Calculated properties

transition-state theory on rev-vdW-DF2//r²SCAN+rVV10 gives the reaction N-H* + Ru(EtCp)(dmpd) → N-Ru(EtCp)* + Hdmpd (Ru(EtCp)(dmpd) = (2,4-dimethylpentadienyl)(ethylcyclopentadienyl)ruthenium) at a full inhibitor layer of acetylacetone (enol) (bound by Hacac + NH2* → C5H7O2* + NH3; 3.4 per nm²), less one molecule per cell, on amorphous Si3N4, surface groups: 4.3 NH2/nm² + 4.3 NH/nm² (supercell area 1.16 nm², p_gas = 10 Pa) (remark: not checked against measurements; a higher saddle may lie on the way; crowded by its periodic images; from a constrained structure, not a true saddle; its edge-sharing tetrahedra may be unusually reactive; one patch of a glass that a learned potential made; the constraint may raise the top; the slab has a lower form; with estimated vibrations) a Arrhenius activation energy of the reaction from the adsorbed state (250 °C) of 2.94 eV and a log10 of the rate constant of the reaction from the adsorbed state in s⁻¹ (250 °C) of -14.0.

PBEsol on HSE06 geometries predicts that a complex of C in an interstitial position and C in an interstitial position in c-silicon (charge -1, spin 1/2, about Cs symmetry, nucleus: C with 3 Si at 1.79 to 1.86 Å, part of the defect and with the most spin) has an isotropic ¹³C hyperfine coupling a of 26.2 MHz, an axial ¹³C hyperfine coupling b (A∥ = a + 2b) of 29.9 MHz and a net spin on the atom (in its Voronoi cell) of 0.351 electrons.

harmonic transition-state theory on r²SCAN+rVV10//rev-vdW-DF2 gives the reaction Al(C2H5)2* → Al(C2H5)* + C2H5* on Al/Ni-terminated NiAl(110) (remark: the same calculation in rev-vdW-DF2 missed its lab check on barriers; the saddle has no imaginary mode on a rigid slab) a log10 of the forward rate constant in s⁻¹ (200 °C) of 7.9, a log10 of the forward rate constant in s⁻¹ (300 °C) of 8.5, a log10 of the forward rate constant in s⁻¹ (400 °C) of 8.9 and a log10 of the backward rate constant in s⁻¹ (300 °C, per site at unit coverages) of 11.6.

HSE06 on r²SCAN geometries predicts that an In atom (bonded to 6 O; 3.60 Å from the defect) at an O vacancy holding one H (charge -1; as H on metal; the missing O was bonded to 1 In, 1 Ga and 1 Zn; nearest metals Ga at 1.8 Å, Zn at 2.0 Å, In at 2.5 Å, Zn at 3.0 Å and Zn at 3.3 Å) in amorphous InGaZnO_x (In/Ga/Zn molar ratio 2/1/2) (remark: such values missed their lab check, which had only other elements; a learned potential made the glass; it may ionize in a larger cell; metals trap two of the electrons, and in HSE06 such forms are almost never as stable as charge +1; includes a lasting rearrangement of the glass) has a quadrupole coupling C_Q of ¹¹⁵In of -159 MHz.

ωB97X-D3(BJ) gives gaseous SnCl2I2 (name: dichlorodiiodotin) a Sn-Cl distance (center to ligand) of 2.293 Å, a Sn-I distance (center to ligand) of 2.601 Å, a Cl-Sn-Cl angle of 107 degrees, a Cl-Sn-I angle of 109 degrees and a I-Sn-I angle of 113 degrees.

transition-state theory on PBEsol predicts that a single Cu adatom at a close-packed step on vicinal Ta(110) (remark: the same calculation in r2SCAN+rVV10 missed its lab check on barriers) has a rate per path of hopping on the terrace (25 °C) of 1.5e+06 s⁻¹, a rate per path of hopping on the terrace (100 °C) of 2.4e+07 s⁻¹, a rate per path of hopping on the terrace (250 °C) of 5.5e+08 s⁻¹ and a rate per path of hopping on the terrace (400 °C) of 3.1e+09 s⁻¹.

r²SCAN+rVV10 gives an F atom (in F6Mo; bonded to Mo, and to Ta of the surface; one of 4 alike) of reacted MoF6 (split into F5Mo (on N and Ta) and F (on Ta)) on bare cubic TaN(100), distorted (coverage 0.65 per nm²) (remark: the thin slab distorts; the surface is metastable, as it has a lower form; other products may be lower) a bond length F-Mo of 2.24 Å, a bond length F-Ta (to the surface) of 1.97 Å and a height above the adsorbate-free surface's top heavy atom of 1.3 Å.

binary-encounter-Bethe (BEB) theory on Hartree-Fock orbitals with an ωB97M-V threshold gives gaseous GeH2Cl (name: chlorogermyl radical) (remark: not checked against measurements) an electron energy at the peak of the ionization cross section of 62 eV.

HSE06+rVV10 on r²SCAN+rVV10 geometries predicts that one chromium atom on an unsupported, defect-free monolayer of 1T-PtS2 (remark: not checked against measurements; assumes that the spin changes freely) has a barrier to pass through the sheet from its deepest site of 2.50 eV.

r²SCAN+rVV10 on rev-vdW-DF2 geometries predicts that an ordered monolayer of the phosphonic acid C12H27O3P (R-PO(OH)2 → RPO3H* + H*, R = dodecyl, H* on a surface anion) on bare (-111) surface of the monoclinic polymorph of ZrO2 (remark: this kind of calculation missed its lab check; at one density or more, a proton has passed between the heads, so the equation gives their average form; at one density or more, protons moved, so the layer isn't quite the equation's product) has a packing density with the lowest energy per molecule (out of 2.25 and 4.51) of 2.25 molecules/nm².

PBE0-D3(BJ) on r²SCAN+rVV10 geometries gives one Kr atom in SiCO glass without hydrogen (carbon content 9 at.%, represented by Si42C10O64) (at one cell's lowest site, centred 3.46 Å from the nearest atom of the undisturbed glass, closest contacts Kr to O 3.47 Å and Kr to O 3.49 Å) (remark: not checked against measurements; the glass is a bond-switching model) a solution energy (from the free gas, negative if bound) of -0.35 eV.

HSE06 (partly with r²SCAN force constants) + T-matrix gives substitutional As on the O site in α-gallium oxide [#167] (q = -1) (remark: not checked against measurements; the defect's scattering is probably a little low; a weak resonance can come from the cell's size) a resonant phonon-scattering frequency of 1.8 THz.

B2GP-PLYP-D3(BJ)//ωB97X-D3(BJ) gives the gas-phase dissociation TiI → Ti + I (remark: not checked against measurements; includes a large, rough spin-orbit shift; a ground state's spin is unsure) a bond dissociation energy at 0 K of 2.92 eV.

r²SCAN+rVV10 gives GaMe3 adsorbed on amorphous Al2O3 with 7.2 OH per nm² (intact molecule, surface coverage 0.90 nm^-2) (remark: one small patch, and a learned potential made the glass; the surface is metastable, as it has a lower form; a bond of the surface opens) a shortest bond from adsorbate Ga to surface O of 2.06 Å and a largest change in Ga-C bond length on adsorption of 0.032 Å.

a mean-field microkinetic model on optB88-vdW//rev-vdW-DF2 (worse than guessing on published processes) gives IrSi deposition on the Si-terminated (011) face of IrSi (indexed with b < a < c) by thermal ALD with successive exposures to IrCl3 and SiH3N(CH3)2 (doses: 10 Pa for 2 s then 100 Pa for 10 s, with 5 s purges) (remark: this model missed its lab check; growth from the precursor alone may be false; some by-products' volatility is assumed; saturation is unsure, as dense layers rebuild the surface; unlimited, CVD-like growth from an endless supply of gas, off the film's composition, with solid C favoured; the amount may depend on the film's assumed reach) a net Ir growth per cycle (300 °C) of 83 atoms/nm² and a net Si growth per cycle (300 °C) of 140 atoms/nm².

r²SCAN + T-matrix and Boltzmann transport predicts that substitutional O on the As site in cubic boron arsenide [#216] (+1 charge state, O displaced from the lattice site on relaxation, without phonon–carrier scattering) (remark: this method missed its lab check on dopants that give free carriers) has a threshold defect concentration (lowering the lattice thermal conductivity at 300 K by 10%) of 3e+17 cm⁻³ and a threshold defect concentration (lowering the lattice thermal conductivity at 300 K by 50%) of 3e+18 cm⁻³.

HISS gives a Ge dangling bond (backed by two Ge and one O) near the interface of GeO2 on Ge(001) (0.9 Å into the Ge from interface 1, total charge +1, reaction: Ge-H + H in a bond of the channel → bare Ge + H2) (remark: one path at one site in one model; more than one step, with one saddle converged; not checked against measurements) an energy of the transition state relative to the neutral dangling bond alone, H2 in the gas and a hole at the valence edge of Ge of 1.38 eV.

scalar-relativistic r²SCAN gives an isolated pair of neutral Mg and Os atoms (lowest electronic state found, positive if the Os end is positive) a dipole moment (1.2 Å apart) of -1.79 D, a dipole moment (1.3 Å apart) of -1.68 D, a dipole moment (1.4 Å apart) of -0.26 D, a dipole moment (1.5 Å apart) of -1.86 D, a dipole moment (1.6 Å apart) of -2.01 D and a dipole moment (1.8 Å apart) of -2.21 D.

transition-state theory on ωB97M-V//r²SCAN+rVV10 gives the reaction [C4H4N]* + HfCp(NMe2)3 → NMe2* + [C4H4N]Hf(C5H5)(NMe2)2 (HfCp(NMe2)3 = (cyclopentadienyl)tris(dimethylamido)hafnium) at a full inhibitor layer of pyrrole (bound by pyrrole + OH* → C4H4N* + H2O; 3.3 per nm²) on amorphous HfO2 with 6.7 OH per 100 Å² of surface (supercell area 1.19 nm², p_gas = 10 Pa) (remark: not checked against measurements; an unconfirmed saddle; one patch of a glass that a learned potential made; with estimated vibrations) a log10 of the net rate per site in s⁻¹, ignoring competing reactions (150 °C) of -7.3, a log10 of the net rate per site in s⁻¹, ignoring competing reactions (250 °C) of -7.0 and a log10 of the net rate per site in s⁻¹, ignoring competing reactions (350 °C) of -6.8.

HSE06 (partly with r²SCAN force constants) + T-matrix and Boltzmann transport predicts that substitutional Cu on the C site in 4H-silicon carbide (4H phase, k-type C position, uncharged defect, 3 unpaired e⁻, mean over all directions) (remark: the same calculation in r2SCAN missed its lab check; leaves out scattering by the defect's spin or reorientation; from a small supercell, whose images affect the defect strongly) has a threshold defect concentration (lowering the lattice thermal conductivity at 300 K by 10%) of 1.5e+18 cm⁻³ and a threshold defect concentration (lowering the lattice thermal conductivity at 300 K by 50%) of 4.4e+19 cm⁻³.

TASK on r²SCAN geometries gives 4H-SiC (P63mc) with Sb on 6.25% of the C sites (3.0×10²¹ cm⁻³) (periodic array of neutral dopants, site beside 4 Si (hexagonal), at the undoped r2SCAN lattice, site symmetry 3m, no spin-orbit coupling) (remark: not checked against measurements; another form is close in energy, and other methods may prefer it; the valence band edge is ill-defined) a calculated mean energy of the third-lowest majority-spin impurity band in the gap (above the valence band edge) of 1.81 eV, a calculated bottom of the third-lowest majority-spin impurity band in the gap (above the valence band edge) of 1.59 eV, a calculated top of the third-lowest majority-spin impurity band in the gap (above the valence band edge) of 2.20 eV, a filling of the third-lowest majority-spin impurity band in the gap of 82 %, a share on Sb of the third-lowest majority-spin impurity band in the gap of 24 % and a share on Sb's neighbors of the third-lowest majority-spin impurity band in the gap of 26 %.

rev-vdW-DF2 gives CH2CCHC/Co(0001) a net Bader charge on the adsorbate of -0.93 e, a work function change on adsorption (one adsorbate per 0.85 nm²) of -0.45 eV and a highest harmonic wavenumber of the adsorbate of 3010 cm-1.

transition-state theory on optB88-vdW//r²SCAN+rVV10 gives bis(cyclopentadienyl)ruthenium adsorbed on a full inhibitor layer of trimethoxy(propyl)silane (bound by Si(nPr)(OMe)3 → SiC5H13O2* + CH3O*; 1.7 per nm²), less one molecule per cell, on clean TiN(100) (1.78 nm² periodic slab model) (remark: not checked against measurements; with estimated vibrations) a Arrhenius activation energy of molecular desorption (250 °C) of 0.92 eV, a log10 of the rate constant of molecular desorption in s⁻¹ (150 °C) of 5.3, a log10 of the rate constant of molecular desorption in s⁻¹ (250 °C) of 7.5 and a log10 of the rate constant of molecular desorption in s⁻¹ (350 °C) of 8.9.

r²SCAN predicts that an O atom (neighbours Ga at 1.84 Å (which has 4 O), Zn at 1.99 Å (4 O), Zn at 2.05 Å (4 O), Zn at 2.10 Å (4 O)) in amorphous InGaZnO4 (cooled at 3 K/ps) (defect-free, quenched sample 3) (remark: not checked against measurements; a learned potential made the glass) has an initial-state O 1s binding-energy shift (relative to its element's mean in the defect-free film) of 0.35 eV.